First-principles data

| Crystal | Space group | System | Functional | Remark | Result |
|---|---|---|---|---|---|
| AlPt2 | Pmma | r2SCAN structure, axes b < c < a | DFT-PBEsol | - | product ρλ of resistivity and mean free path (constant mean free path, along a) 52.8 ×10⁻¹⁶ Ω m²; product ρλ of resistivity and mean free path (constant mean free path, along b) 42.4 ×10⁻¹⁶ Ω m²; product ρλ of resistivity and mean free path (constant mean free path, along c) 75.7 ×10⁻¹⁶ Ω m²; product ρλ of resistivity and mean free path (constant mean free path, from the conductivity's mean over directions) 53.8 ×10⁻¹⁶ Ω m² |
| gaseous [GeMe2]2 | - | - | PBE0-D3(BJ) | - | Ge-C distance (centre to ligand) 1.964 Å; intrinsic atomic orbital charge on the central Ge 0.43 e; Bader charge on the central Ge 0.72 e; distance between the two central atoms 2.292 Å |
| gaseous MgCpBr | - | name: bromo(cyclopentadienyl)magnesium | r2SCAN-D4//ωB97X-D3(BJ) | not checked against measurements | vertical ionization energy 8.86 eV; adiabatic ionization energy 8.64 eV; adiabatic electron affinity 0.46 eV; anion vertical detachment energy 1.30 eV |
| cubic boron arsenide | F-43m | interstitial sodium (Na_i), with the pure elements as reservoirs | r2SCAN with HSE06 band edges | a lower state may be missing; not checked against measurements | formation energy with Fermi level in mid gap 4.00 eV; most stable charge with Fermi level in mid gap 1 e |
| nickel monosilicide (NiSi) | Pnma | unsupported (001) film with a thickness of 0.84 nm, made, 12 atomic layers, both faces Si-terminated and cut 0.59 Å above the next Ni layer, with 5.9 O atoms/nm² adsorbed in an ordered layer on the top face, 300 K, current along [100] | RPBE on rescaled r2SCAN geometries | not checked against measurements | ballistic conductance per width 4.66 G₀/nm; ballistic conductance per cross-sectional area 0.425 ×10¹⁵ S/m²; ratio to the bulk's ballistic conductance per area 0.667; ratio to the bulk's conductivity (at the same constant relaxation time) 0.390 |
| N(CH3)2 adlayer on the Si-terminated CoSi2(111) surface | - | 1.12 nm² cell | r2SCAN+rVV10//rev-vdW-DF2 | not checked against measurements; the surface itself rearranges; a forced packing, past saturation | mean formation energy per adsorbate (8.1 per nm², against CH4(g), NH3(g) and H2(g)) 3.20 eV |
| fifth intermediate in the aqueous cleavage of the Si-N bond of Si(NHSiH3)2F-NHSiH3 (a cluster model of silicon nitride) by water (helped by H3PO4) | - | 3 further explicit waters, etchant at 1 mol/L, associative path; at this point: adduct | ωB97M-V/SMD//B3LYP-D4 | - | Si-N Wiberg bond order (bond to the leaving group) 0.43; intrinsic atomic orbital charge on the central Si 1.77 e; intrinsic atomic orbital charge on the leaving N -0.91 e |
| tantalum (Ta) | Im-3m | in uniaxial strain normal to (111), lateral lattice held | DFT-r2SCAN | past the first instability in r2SCAN | true tensile stress (at 27% tensile strain) 33.6 GPa; true tensile stress (at 30% tensile strain) 34.8 GPa; true tensile stress (at 33% tensile strain) 35.6 GPa; true tensile stress (at 36% tensile strain) 36.2 GPa; true tensile stress (at 39% tensile strain) 36.6 GPa; true tensile stress (at 42% tensile strain) 36.7 GPa |
| reduced-density amorphous InGaZnO4 (ρ = 4.75 g cm⁻³) | - | Zn atom (bonded to 3 O; to 4 O without the defect; 3.26 Å from the defect) at an O vacancy holding two H (charge +2; as one H on metal and a hydroxyl; the missing O was bonded to 2 In and 1 Zn; nearest metals In at 2.0 Å, Zn at 2.5 Å, Zn at 2.8 Å, Zn at 3.7 Å and Ga at 4.0 Å) | DFT-r2SCAN | such values missed their lab check; a learned potential made the glass; includes a lasting rearrangement of the glass | quadrupole coupling C_Q of ⁶⁷Zn 50.9 MHz; field-gradient asymmetry η 0.12 |
| product complex of the vapor-phase ligand redistribution Rh(CH2CHCH2)3 + SiCl4 → Rh(CH2CHCH2)2Cl + SiCl3CH2CHCH2 | - | singlet | ωB97X-D3(BJ) | - | Rh-C distance (bond that the reaction breaks) 2.33 Å; Rh-C Mayer bond order (bond that the reaction breaks) 0.82; Si-Cl distance (bond that the reaction breaks) 4.79 Å; Si-Cl Mayer bond order (bond that the reaction breaks) 0.00; Rh-Cl distance (bond that the reaction forms) 2.43 Å; Rh-Cl Mayer bond order (bond that the reaction forms) 0.74 |
| rutile-type TiO2 with 2 substitutional Ga on the Ti sublattice and 1 vacancy on the O sublattice per 8-formula-unit cell | - | lowest arrangement found, (001) film at -2% biaxial strain, space group Cm | DD-PBE0 on r2SCAN+rVV10 geometries | not checked against measurements | calculated band gap 3.51 eV |
| O-deficient site (V_O) with added N close to the a-HfO2/a-InGa3Zn2O8 interface | - | 0.1 Å into the amorphous HfO2 from interface 2 | DFT-r2SCAN | one site in one model; one charge is only metastable; the glass itself may hold the carrier; includes a wider rearrangement of the stack; the same calculation in HSE06 missed its lab check | transition level above valence band of amorphous InGa3Zn2O8 (+1/0) 1.93 eV |
| bare α-Al2O3(0001) | - | O atom (in C3H5O2; bonded to C, and to Al of the surface) of reacted EtCOOH (split into C3H5O2 (on Al) and H (on O)), coverage 0.73 per nm² | r2SCAN on r2SCAN+rVV10 geometries | other products may be lower | Bader charge of O (ground state) -1.37 e; Bader charge of O (with the core hole, counting its charge) -0.77 e; adsorbate's gain of Bader electrons with the core hole (which overstates the charge transfer) 0.11 |
| HfCl4(ads) on a-SiO2, Si-CH3 site density 4.1 /nm² | - | coverage 0.69 per nm², intact | rev-vdW-DF2//r2SCAN+rVV10 | not checked against measurements; one small patch, and a learned potential made the glass; at best metastable, as a reacted form is lower in r2SCAN+rVV10 | adsorption energy (negative if bound) -0.76 eV |
| o-hafnium oxide | Pca2_1 | S_i diffusion, path: the lowest for long-range travel along one line, charge +2 | DFT-r2SCAN | a rival form or path lies close; not checked against measurements | migration barrier at a hydrostatic volume change of -1.5% 1.092 eV; migration barrier at a hydrostatic volume change of +1.5% 0.918 eV; migration barrier at -2% biaxial strain in the (001) plane 1.300 eV; migration barrier at +2% biaxial strain in the (001) plane 0.645 eV; migration barrier at -1% strain under uniaxial stress along [100] 1.123 eV; migration barrier at +1% strain under uniaxial stress along [100] 0.878 eV |
| amorphous In-Ga-Zn oxide (In:Ga:Zn = 2:2:1) | - | O atom (bonded to 2 In and 1 Ga at 1.84 to 2.09 Å), defect-free, quenched sample 8 | HSE06 on r2SCAN geometries | such values missed their lab check; a learned potential made the glass | quadrupole coupling C_Q of ¹⁷O 4.83 MHz |
| β-silicon nitride | - | silicon-site arsenic (As_Si), net spin 0 μB at charge +1 and 1 μB at charge 0 | DD-r2SCAN | one charge is never the lowest (negative U); such values missed their lab check | emission width at 0 K (electron capture at charge +1) 0.62 eV; emission width at 0 K (hole capture at charge 0) 0.73 eV |
| Al(CH3)3···Si(OCH3)(OSiH3)3 reactant complex on the gas-phase pathway to Al(CH3O)(CH3)2 + Si(CH3)(OSiH3)3 | - | singlet; second reactant: a molecular model of a methoxy group; surface modeled: silica | ωB97X-D3(BJ) | - | entropy at 298 K and 1 bar relative to the separated reactants -211.9 J/(mol K); total Hirshfeld charge on the first reactant's atoms -0.25 e |
| gaseous Zn(CH2SiMe3)Cl | - | name: chloro(trimethylsilylmethyl)zinc | binary-encounter-Bethe (BEB) theory on Hartree-Fock orbitals with an ωB97M-V threshold | not checked against measurements | electron-impact ionization rate coefficient (Maxwellian electrons, kT = 2 eV) 3.5e-16 m³/s; electron-impact ionization rate coefficient (Maxwellian electrons, kT = 3 eV) 3.3e-15 m³/s; electron-impact ionization rate coefficient (Maxwellian electrons, kT = 5 eV) 2.4e-14 m³/s; electron-impact ionization rate coefficient (Maxwellian electrons, kT = 10 eV) 1.3e-13 m³/s |
| interstitial N at the MoSi2(110)/TaN(0001) coincidence interface (tetragonal MoSi2, Ta-terminated WC-type TaN) | - | one solute atom per 0.71 nm², matched at 4:9 surface cells, rotated by 0.1°, TaN strained by 2.8% and 2.5% | DFT-PBEsol | the same calculation in r2SCAN missed its lab check; an idealized interface, with no sites tried inside the TaN; the conductor would break within itself first | Rice-Wang change in the work of separation per solute atom (negative if embrittling) (solute on the TaN fracture surface) -1.36 eV |
| the reaction Mo(CH2CHCH2)Cp(CO)2(g) + 1/3 CH3OH(g) → Mo(s) + 8/3 CH2CCH2(g) + 1/3 HCHO(g) + 2 CO(g) | - | - | RPBE//rev-vdW-DF2 | this method missed its lab check, putting depositions too far uphill | electronic reaction energy 5.00 eV; reaction free energy with each gas at 1 bar (200 °C) 1.69 eV; reaction free energy with each gas at 1 bar (300 °C) 1.08 eV; reaction free energy with each gas at 1 bar (400 °C) 0.47 eV |
| HNEtMe adsorbed on Si(100)-(2×1), with one OH and one H on each dimer, and every OH on the same side of the row | - | coverage 0.85 per nm², intact | r2SCAN+rVV10 | - | net Bader charge on the adsorbate 0.10 e; vacuum level shift on adsorption -0.39 eV |
| SiCl2OCH(CH2N(CH3)2)(CH3)* → SiClOCH(CH2N(CH3)2)(CH3)* + Cl* on the Si-terminated NiSi2(111) surface | - | - | optB88-vdW//rev-vdW-DF2 | not checked against measurements | reaction energy (each species adsorbed separately) 0.33 eV |
| [ReO3(O2)]⁻(aq) | - | roughly trigonal bipyramidal, singlet, ligand bound by 2 O; ligand, in any protonation state: peroxide | ωB97M-V/SMD//B3LYP-D4 with 12 explicit outer waters | - | total intrinsic atomic orbital charge on the outer waters -0.18 e |
| amorphous multicomponent oxide with In, Ga and Zn cations in a mole ratio of 1:1:2 | - | In atom (bonded to 5 O; 2.87 Å from the defect) at an O vacancy holding two H (charge +2; as one H on metal and a hydroxyl; the missing O was bonded to 3 In and 1 Zn; nearest metals Zn at 1.9 Å, In at 2.0 Å, In at 2.3 Å, In at 2.9 Å and Zn at 3.7 Å) | HSE06 on r2SCAN geometries | such values missed their lab check, which had only other elements; a learned potential made the glass | quadrupole coupling C_Q of ¹¹⁵In 295 MHz |
| RhSi grown by thermal ALD on the Si-terminated (011) surface of MnP-type RhSi (lattice parameters b < a < c) with sequential pulses of Rh(acac)3 and then SiH3N(CH3)2 | - | doses: 10 Pa for 2 s then 100 Pa for 10 s, with 5 s purges, acac: acetylacetonate | a mean-field microkinetic model on r2SCAN+rVV10//rev-vdW-DF2 (worse than guessing on published processes) | this model missed its lab check; growth from the precursor alone may be false; the model has no sink for the precursor's carbon, so any that stays limits growth; self-limited growth, with solid SiO2 favoured | net Rh growth per cycle (400 °C) 0.66 atoms/nm²; net Si growth per cycle (400 °C) 0.87 atoms/nm² |
| the gas-phase dissociative ionization e⁻ + InBr3 → InBr2⁺ + Br + 2 e⁻ | - | - | ωB97M-V//ωB97X-D3(BJ) | not checked against measurements | thermochemical threshold energy at 0 K 10.90 eV |
| gaseous IrO2Br | - | name: bromodioxoiridium | ωB97M-V//ωB97X-D3(BJ) | not checked against measurements; unsure, as CCSD(T) disagrees | vertical electron affinity 2.34 eV |
| Pb2Rh | I4/mcm | r2SCAN structure | PBEsol + Boltzmann transport with a constant relaxation time | the same calculation in r2SCAN missed its lab check on Hall coefficients for a constant mean free path; the mean Hall coefficient's sign depends on the scattering that is assumed | ordinary weak-field Hall coefficient at 295 K (negative if electron-like) (field along a) 3.10 ×10⁻¹⁰ m³/C; ordinary weak-field Hall coefficient at 295 K (negative if electron-like) (field along c) -1.76 ×10⁻¹⁰ m³/C; ordinary weak-field Hall coefficient at 295 K (negative if electron-like) (averaged over directions) 1.48 ×10⁻¹⁰ m³/C |
| La_Hf in W(001)/o-Hf0.5Zr0.5O2/W(001) | - | 2.4 Å from the electrode's outer plane at interface 1, at a site bonded to 6 O, 7.5×10¹³ per cm² | DFT-r2SCAN | one site in one model; includes another atom's leaving its site | number of Bader electrons that the electrode gains from the defect -0.10; length of the La atom's shortest bond, to O 2.38 Å; Bader charge of the La atom 1.93 e |
| wurtzite gallium nitride | - | hydrogen–iron defect pair (H_i–Fe_Ga), charge 0, spin 2, about Cs symmetry, nucleus: N with 3 Ga at 1.92 to 1.94 Å and 1 Fe at 1.94 Å, 1.94 Å from the atom with the most spin | PBEsol on HSE06 geometries | - | isotropic ¹⁴N hyperfine coupling a 1.97 MHz; axial ¹⁴N hyperfine coupling b (A∥ = a + 2b) 0.63 MHz; quadrupole coupling eQVzz/h of ¹⁴N -1.13 MHz; net spin on the atom (in its Voronoi cell) 0.150 electrons |
| hydroxylated m-ZrO2(-111) with 4.5 bridging OH/nm² | - | reaction [C4H10O3P]H* + MoO2Cl2 → [C4H10O3P]MoO2Cl* + HCl at a full inhibitor layer of butylphosphonic acid (bound by BuPO3H2 + OH* → PC4H10O3* + H2O; 4.5 per nm²), 1.33 nm² cell, gas at 10 Pa | transition-state theory on optB88-vdW//r2SCAN+rVV10 | not checked against measurements; a chelated product may be lower; an unconfirmed saddle; the reference layer relaxed to a lower form; with estimated vibrations | log10 of the reverse rate constant in s⁻¹ (400 °C) 8.2 |